DFT results

## MoNiAl2 [P4/mmm]
HISS results
remark: doubtful: differences from other cells or methods may come from unequal k-meshes, smearings or other settings
lowest optical phonon at the zone centre (negative if imaginary): 145.8 cm⁻¹

## NbZn6Sn [P4/mmm]
MACE-MPA-0 (machine-learned potential) results
remark: without LO-TO splitting
highest zone-center phonon: 197 cm⁻¹

## B3P2Sb [Imm2], under uniaxial strain of +3.6% in the [100] direction, other dimensions fixed
DD-RSH-CAM results
computed smallest direct gap: 1.424 eV

## LaAgPt2Tl2 [Cccm]
mBEEF results
volume: 21.8 Å³ per atom